Calculated properties

* Sc2In2AlN5 (space group R3m): PET-OMat-S (machine-learned potential) mean atomic volume 11.5 Å3/atom